DFT results

crystal; case; method; remark; result
bond-breaking step that turns adsorbed Hf(NH)I2 into adsorbed HfNI2 plus hydrogen adatom on Hf/N-terminated HfN(100); -; harmonic transition-state theory on optB88-vdW//rev-vdW-DF2; "the same calculation in rev-vdW-DF2 missed its lab check on barriers; the program warned about an electronic state; the barrier may be too low, as DFT didn't follow the whole path"; "log₁₀ of the forward rate constant kf (s⁻¹) at 200 °C 3.6; log₁₀ of the forward rate constant kf (s⁻¹) at 300 °C 5.2; log₁₀ of the forward rate constant kf (s⁻¹) at 400 °C 6.3; log₁₀(k_−1/s⁻¹), reverse step, per site with θ = 1 for each reacting adsorbate, T = 300 °C 3.8"
bond cleavage in CH3C(CH2)CH2* yielding CH3C(CH)CH2* + H* on ε-TaN(10-11) terminated by N atoms; -; harmonic transition-state theory on r2SCAN+rVV10//rev-vdW-DF2; the same calculation in rev-vdW-DF2 missed its lab check on barriers; "log₁₀ of the forward rate constant kf (s⁻¹) at 200 °C 5.9; log₁₀ of the forward rate constant kf (s⁻¹) at 300 °C 7.4; log₁₀ of the forward rate constant kf (s⁻¹) at 400 °C 8.4; log₁₀(k_−1/s⁻¹), reverse step, per site with θ = 1 for each reacting adsorbate, T = 300 °C -1.0"
elementary step MoOBr* + * → MoBr* + O* on tetragonal MoSi2(112) with Si termination; -; harmonic transition-state theory on rev-vdW-DF2; this method missed its lab check on barriers; "log₁₀ of the forward rate constant kf (s⁻¹) at 200 °C 2.2; log₁₀ of the forward rate constant kf (s⁻¹) at 300 °C 4.0; log₁₀ of the forward rate constant kf (s⁻¹) at 400 °C 5.3; log₁₀(k_−1/s⁻¹), reverse step, per site with θ = 1 for each reacting adsorbate, T = 300 °C 3.8"
cyclo[C(CHC)CHCHCHCH](ads) → cyclo[C(CHC)CCHCHCH](ads) + H(ads) over Al-terminated RuAl (100); -; harmonic transition-state theory on RPBE//rev-vdW-DF2; the program warned about an electronic state; "log₁₀ of the forward rate constant kf (s⁻¹) at 200 °C -1.6; log₁₀ of the forward rate constant kf (s⁻¹) at 300 °C 0.9; log₁₀ of the forward rate constant kf (s⁻¹) at 400 °C 2.6; log₁₀(k_−1/s⁻¹), reverse step, per site with θ = 1 for each reacting adsorbate, T = 300 °C 3.7"
the reaction SiHCH3* → SiCH3* + H* on Si-terminated C54-TiSi2(111); -; harmonic transition-state theory on rev-vdW-DF2; this method missed its lab check on barriers; "log₁₀ of the forward rate constant kf (s⁻¹) at 200 °C 9.6; log₁₀ of the forward rate constant kf (s⁻¹) at 300 °C 10.2; log₁₀ of the forward rate constant kf (s⁻¹) at 400 °C 10.6; log₁₀(k_−1/s⁻¹), reverse step, per site with θ = 1 for each reacting adsorbate, T = 300 °C 9.6"
cyclo[C(CHC)CCCHCH]* → CCHCHC(C)CHC* on Rh(211); -; harmonic transition-state theory on rev-vdW-DF2; this method missed its lab check on barriers; "log₁₀ of the forward rate constant kf (s⁻¹) at 200 °C 8.5; log₁₀ of the forward rate constant kf (s⁻¹) at 300 °C 9.3; log₁₀ of the forward rate constant kf (s⁻¹) at 400 °C 9.9; decadic logarithm of the backward rate coefficient in s⁻¹ at 300 °C 5.9"
BBB(a) → B2(a) + B(a) on the Ru(10-15) facet; -; harmonic transition-state theory on rev-vdW-DF2; this method missed its lab check on barriers; "log₁₀ of the forward rate constant kf (s⁻¹) at 200 °C 5.9; log₁₀ of the forward rate constant kf (s⁻¹) at 300 °C 7.0; log₁₀ of the forward rate constant kf (s⁻¹) at 400 °C 7.9; log₁₀(k_−1/s⁻¹), reverse step, per site with θ = 1 for each reacting adsorbate, T = 300 °C 8.6"
the reaction cod* → cyclo[CH2CH2CHCHCH2CHCHCH]* + H* on Al/Ir-terminated IrAl(110); cod: 1,5-cyclooctadiene; harmonic transition-state theory on r2SCAN+rVV10//rev-vdW-DF2; the same calculation in rev-vdW-DF2 missed its lab check on barriers; "log₁₀ of the forward rate constant kf (s⁻¹) at 200 °C 6.0; log₁₀ of the forward rate constant kf (s⁻¹) at 300 °C 7.2; log₁₀ of the forward rate constant kf (s⁻¹) at 400 °C 8.1; log₁₀(k_−1/s⁻¹), reverse step, per site with θ = 1 for each reacting adsorbate, T = 300 °C 4.7; log10 of the reactive uptake coefficient per gas-surface collision at T = 300 °C 0.0"
dissociation of adsorbed CH3NH into CH2NH* and H* on Al-terminated Al3Ta(110); -; harmonic transition-state theory on optB88-vdW//rev-vdW-DF2; the same calculation in rev-vdW-DF2 missed its lab check on barriers; "log₁₀ of the forward rate constant kf (s⁻¹) at 200 °C -6.4; log₁₀ of the forward rate constant kf (s⁻¹) at 300 °C -3.1; log₁₀ of the forward rate constant kf (s⁻¹) at 400 °C -0.8; log₁₀(k_−1/s⁻¹), reverse step, per site with θ = 1 for each reacting adsorbate, T = 300 °C 6.9"
surface step NH* + O* → OH* + N* over Co/Si-terminated CoSi(100); -; harmonic transition-state theory on RPBE//rev-vdW-DF2; -; "base-10 logarithm of the per-site forward rate constant in s⁻¹ at 200 °C and unit coverages 3.8; base-10 logarithm of the per-site forward rate constant in s⁻¹ at 300 °C and unit coverages 5.4; base-10 logarithm of the per-site forward rate constant in s⁻¹ at 400 °C and unit coverages 6.6; log₁₀(k_−1/s⁻¹), reverse step, per site with θ = 1 for each reacting adsorbate, T = 300 °C 7.5"
the reaction Ti(CH3CH(CH3)O)2(NH2)* → Ti(CH3CH(CH3)O)(NH2)* + CH3CH(CH3)O* on N/Ti-terminated TiN(100); -; harmonic transition-state theory on rev-vdW-DF2; this method missed its lab check on barriers; "log₁₀ of the forward rate constant kf (s⁻¹) at 200 °C -2.1; log₁₀ of the forward rate constant kf (s⁻¹) at 300 °C 0.6; log₁₀ of the forward rate constant kf (s⁻¹) at 400 °C 2.4; log₁₀(k_−1/s⁻¹), reverse step, per site with θ = 1 for each reacting adsorbate, T = 300 °C 7.9"
the reaction SiI2OCH(CH2N(CH3)2)(CH3)* → SiIOCH(CH2N(CH3)2)(CH3)* + I* on Ni/Si-terminated NiSi(111); -; harmonic transition-state theory on rev-vdW-DF2; this method missed its lab check on barriers; "log₁₀ of the forward rate constant kf (s⁻¹) at 200 °C 11.7; log₁₀ of the forward rate constant kf (s⁻¹) at 300 °C 11.8; log₁₀ of the forward rate constant kf (s⁻¹) at 400 °C 12.0; log₁₀(k_−1/s⁻¹), reverse step, per site with θ = 1 for each reacting adsorbate, T = 300 °C 8.5"
the reaction SiI3* → SiI2* + I* on Sc/Si-terminated ScSi(010) (axes c < a < b); -; harmonic transition-state theory on RPBE//rev-vdW-DF2; "the program warned about an electronic state; the saddle is mainly another motion than the bond's breaking; a reactant or product has no intact minimum; further bonds break past the saddle"; "log₁₀ of the forward rate constant kf (s⁻¹) at 200 °C 9.4; log₁₀ of the forward rate constant kf (s⁻¹) at 300 °C 9.9; log₁₀ of the forward rate constant kf (s⁻¹) at 400 °C 10.3"
the reaction SiHI2* → SiI2* + H* on Mo(111); -; harmonic transition-state theory on rev-vdW-DF2; "this method missed its lab check on barriers; the path may rise further; only an estimate, as no saddle converged; further bonds break past the saddle"; "log₁₀ of the forward rate constant kf (s⁻¹) at 200 °C 12.1; log₁₀ of the forward rate constant kf (s⁻¹) at 300 °C 12.1; log₁₀ of the forward rate constant kf (s⁻¹) at 400 °C 12.1; log₁₀(k_−1/s⁻¹), reverse step, per site with θ = 1 for each reacting adsorbate, T = 300 °C 8.0"
Al(CH3)3F* + TiF3* -> Al(CH3)2F* + Ti(CH3)F3* on γ-TiAl(110) with Al termination; -; harmonic transition-state theory on rev-vdW-DF2; "this method missed its lab check on barriers; a lower minimum lies just before the saddle"; "base-10 logarithm of the per-site forward rate constant in s⁻¹ at 200 °C and unit coverages 6.6; base-10 logarithm of the per-site forward rate constant in s⁻¹ at 300 °C and unit coverages 7.7; base-10 logarithm of the per-site forward rate constant in s⁻¹ at 400 °C and unit coverages 8.4"
the reaction AlH2(N(CH3)2)* → AlH(N(CH3)2)* + H* on Al/Ni-terminated NiAl(110); -; harmonic transition-state theory on optB88-vdW//rev-vdW-DF2; the same calculation in rev-vdW-DF2 missed its lab check on barriers; "log₁₀ of the forward rate constant kf (s⁻¹) at 200 °C 12.1; log₁₀ of the forward rate constant kf (s⁻¹) at 300 °C 12.4; log₁₀ of the forward rate constant kf (s⁻¹) at 400 °C 12.6; log₁₀(k_−1/s⁻¹), reverse step, per site with θ = 1 for each reacting adsorbate, T = 300 °C 11.8; log10 of the reactive uptake coefficient per gas-surface collision at T = 300 °C 0.0"